Computed values

With r2SCAN+rVV10 with HSE06 band edges, we obtain for the point defect Br_Se in Mg3TeSe2 (Cc, #9) (site 4a at 0.39 0.25 0.63) a (+/0) defect level above the top of the valence band of 3.18 eV and a (+/0) defect level below the bottom of the conduction band of 0.06 eV.
Calculations on the (110) surface of GdGa (Cmcm) (ending in Gd over Ga) with r2SCAN yield a surface formation energy of 1.36 J/m².